Computed values

We ran DFT-HSE06 on the point defect Hf_i in Si-I (lowest-energy configuration for each charge state) (remark: the spin is unsure) and found that its E_f(strained) − E_f(unstrained) for q = +1 at EF = E_VBM, hydrostatic ΔV/V0 = -1.5% is 132 meV, its E_f(strained) − E_f(unstrained) for q = +1 at EF = E_VBM, hydrostatic ΔV/V0 = +1.5% is -125 meV, its ΔEf at -2% biaxial strain in the (001) plane, lowest-energy defect orientation, q = +1, EF = E_VBM is 321 meV, its ΔEf at +2% biaxial strain in the (001) plane, lowest-energy defect orientation, q = +1, EF = E_VBM is -36 meV, its ΔE_form (-1% strain, uniaxial stress ∥ [110], q = +1, EF at VBM, most stable orientation) is 122 meV and its ΔE_form (+1% strain, uniaxial stress ∥ [110], q = +1, EF at VBM, most stable orientation) is -13 meV.
When P_N-H_i in wurtzite GaN (P6_3mc, No. 186) (lowest-energy configuration for each charge state) is calculated with DFT-HSE06 (remark: not checked against measurements), the E_f(strained) − E_f(unstrained) for q = -1 at EF = E_VBM, hydrostatic ΔV/V0 = -1.5% is 348 meV, the E_f(strained) − E_f(unstrained) for q = -1 at EF = E_VBM, hydrostatic ΔV/V0 = +1.5% is -339 meV, the E_form(ε_biax = -2%) − E_form(ε_biax = 0), (001) plane, q = -1, EF = EV is 565 meV, the E_form(ε_biax = +2%) − E_form(ε_biax = 0), (001) plane, q = -1, EF = EV is -692 meV, the ΔE_form (-1% strain, uniaxial stress ∥ [100], q = -1, EF at VBM, most stable orientation) is 57 meV and the ΔE_form (+1% strain, uniaxial stress ∥ [100], q = -1, EF at VBM, most stable orientation) is -134 meV.
When P on C's site next to interstitial H in 4H-SiC (P63mc) (in its lowest form at each charge) is calculated with DFT-HSE06 (remark: not checked against measurements), the formation energy change ΔE_form of the defect in charge state 0 for a -1.5% hydrostatic change in cell volume is 312 meV, the formation energy change ΔE_form of the defect in charge state 0 for a +1.5% hydrostatic change in cell volume is -303 meV, the ΔE_form (-2% biaxial strain, (001) plane, q = 0) is 713 meV, the ΔE_form (+2% biaxial strain, (001) plane, q = 0) is -689 meV, the change in defect formation energy at -1% strain under uniaxial stress along [100] for charge state 0, most favorable orientation is 136 meV and the change in defect formation energy at +1% strain under uniaxial stress along [100] for charge state 0, most favorable orientation is -142 meV.